Calculated properties

At the GGA-PBE level, the (001) surface of rock-salt CsCl (space group Fm-3m) (10.6 Å film) shows a mean nearest-neighbor separation of 3.508 Å, a slab thickness between the outermost nuclei of 7.019 Å and a closest atom–atom distance of 3.506 Å. According to r²SCAN, AlCuNi(110) surface (space group I4mm) (film thickness 10.3 Å) has a DOS within ~0.2 eV of E_F of 0.485 states/eV per atom. At the GGA-PBEsol level, perovskite CaCsF3 shows an a of 4.497 Å. Measurements on CaCsF3 (Pm-3m) find a = 4.52 Å (perovskite). According to GGA-PBEsol, a neutral P-site vacancy in OP2Zr6 (space group C2/m) (27-atom host supercell) has an average outward movement of the atoms coordinating the defect site of -0.012 Å and a maximum host-atom displacement Δr_max of 0.152 Å. At the rev-vdW-DF2 level, a sheet of H2CdO2 (space group P-3m1) (1 layer) shows an IP of 4.63 eV. According to r²SCAN, a 2D sheet of GeSb2Te4 (remark: doubtful) has an electron affinity of 4.77 eV. At the GGA-PBE level, Zn incorporated on the In sublattice in AlInO3 (space group R32) (1/8 substitution) shows an a of 5.221 Å, a length of lattice vector c of 13.72 Å, an average distance from the dopant site to its 6 nearest neighbors of 2.209 Å and a lattice volume change on a per-atom basis of -1.053 %. According to HSE06@PBE, Pb3SSeTe(11-20) surface (space group P3m1) (film thickness 4.3 Å) has a calculated band gap of 2.07 eV. At the GGA-PBEsol level, Ti incorporated on the Cr sublattice in CrNNb (space group P4/nmm) (1/8 substitution) shows a DOS within ~0.4 eV of E_F of 0.429 states/eV per atom. At the r²SCAN level, rock-salt PbTe(110) surface (film thickness 4.6 Å) shows an IP of 4.96 eV. As measured, PbTe (Fm-3m) has an ionisation energy of 5 eV (photoemission threshold). According to MACE-MPA-0 (machine-learned potential), AsLiSe2 (space group C2/m) (remark: without LO-TO splitting) has a highest Γ-point phonon frequency of 259 cm^-1. At the r²SCAN+rVV10 level, FeB-type HfSi(100) surface (film thickness 13.8 Å) (remark: doubtful: it includes the strain energy of another functional's geometry) shows a surface energy γ of 2.82 J/m2.